Computed values

compound & system & theory & remark & O 1s binding energy shift without final-state effects, relative to the O average in the defect-free film [eV] & initial-state contribution to the O 1s binding energy shift, referenced to the same atom with no defect present [eV] \\
\hline
amorphous In-Zn oxide (In:Zn = 2:1) & O atom (bonded to 3 In and 1 Zn; 3.81 Å from the defect) at an O vacancy holding one H (charge -1; as H on metal; the missing O was bonded to 3 In; nearest metals In at 1.9 Å, In at 2.0 Å, In at 2.7 Å, Zn at 3.0 Å and Zn at 3.1 Å) & DFT (r2SCAN) & not checked against measurements; a learned potential made the glass; it may ionize in a larger cell; metals trap two of the electrons, and in HSE06 such forms are almost never as stable as charge +1; without the cell's charged background, about 0.2 eV higher per unit of positive charge; with the core hole its sign may differ & -0.32 & -0.04 \\
amorphous InGaO_x (In/Ga = 1/1) & O atom (bonded to 3 In and 1 Ga; 3.34 Å from the defect) at interstitial H (charge +1; as a hydroxyl; nearest metals In at 2.6 Å, In at 2.6 Å, In at 3.0 Å, In at 3.4 Å and In at 3.4 Å) & DFT (r2SCAN) & not checked against measurements; a learned potential made the glass; without the cell's charged background, about 0.2 eV higher per unit of positive charge; with the core hole its sign may differ & -0.03 & -0.08 \\
amorphous InZnO_x (In/Zn = 1/1) & O atom (bonded to 1 In and 2 Zn; 2.76 Å from the defect) at interstitial H (charge +1; as a hydroxyl; nearest metals Zn at 2.3 Å, Zn at 2.3 Å, Zn at 2.6 Å, Zn at 2.9 Å and In at 3.0 Å) & DFT (r2SCAN) & not checked against measurements; a learned potential made the glass; without the cell's charged background, about 0.2 eV higher per unit of positive charge; with the core hole its sign may differ & -0.01 & -0.02 \\
amorphous In-Ga-Zn oxide (In:Ga:Zn = 2:3:1) & O atom (bonded to 2 In and 1 Ga; 2.78 Å from the defect) at an O vacancy holding two H (charge +2; as one H on metal and a hydroxyl; the missing O was bonded to 1 In, 2 Ga and 1 Zn; nearest metals Ga at 1.8 Å, Ga at 2.3 Å, In at 2.4 Å, Zn at 2.8 Å and Ga at 3.4 Å) & DFT (r2SCAN) & not checked against measurements; a learned potential made the glass; without the cell's charged background, about 0.2 eV higher per unit of positive charge; with the core hole its sign may differ & -0.24 & 0.22 \\
amorphous InZnO_x (In/Zn = 1/2) & O atom (bonded to 2 In and 2 Zn; 2.59 Å from the defect) at an O vacancy holding one H (charge +1; as H on metal; the missing O was bonded to 2 In and 2 Zn; nearest metals Zn at 1.9 Å, In at 2.1 Å, In at 2.2 Å, Zn at 2.7 Å and Zn at 3.4 Å) & DFT (r2SCAN) & not checked against measurements; a learned potential made the glass; includes a lasting rearrangement of the glass; without the cell's charged background, about 0.2 eV higher per unit of positive charge; with the core hole its sign may differ & -0.18 & -0.22 \\
In-Ga-Zn oxide (amorphous, 1:4:1 metal atomic ratio) & O atom (bonded to 2 Ga and 2 Zn; 2.55 Å from the defect) at an O vacancy with one H 2.5 Å away (charge +1; as H on metal; the missing O was bonded to 3 Ga; the metals nearest to the vacant site are Ga at 1.8 Å, Ga at 2.2 Å, Ga at 2.3 Å, Zn at 2.8 Å and Ga at 3.1 Å) & DFT (r2SCAN) & not checked against measurements; a learned potential made the glass; without the cell's charged background, about 0.2 eV higher per unit of positive charge; with the core hole its sign may differ & 0.18 & -0.87 \\
amorphous InGaZnO4 (cooled at 3 K/ps) & O atom (bonded to 2 In and 1 Ga; to 3 In and 1 Ga without the defect; 2.63 Å from the defect) at an O vacancy (charge +2; the missing O was bonded to 2 In, 1 Ga and 1 Zn; nearest metals Zn at 2.3 Å, Ga at 2.3 Å, In at 2.4 Å, In at 2.4 Å and Zn at 3.7 Å) & DFT (r2SCAN) & not checked against measurements; a learned potential made the glass; without the cell's charged background, about 0.2 eV higher per unit of positive charge; with the core hole its sign may differ & 0.17 & 0.11 \\
In-Ga-Zn oxide (amorphous, 4:1:1 metal atomic ratio) & O atom (bonded to 2 Ga and 1 Zn; 3.83 Å from the defect) at interstitial H (charge -1; as a hydroxyl; nearest metals Zn at 2.3 Å, In at 2.6 Å, In at 2.6 Å, Zn at 2.9 Å and In at 3.0 Å) & DFT (r2SCAN) & not checked against measurements; a learned potential made the glass; it may ionize in a larger cell; metals trap two of the electrons, and in HSE06 such forms are almost never as stable as charge +1; without the cell's charged background, about 0.2 eV higher per unit of positive charge; with the core hole its sign may differ & 0.23 & 0.17 \\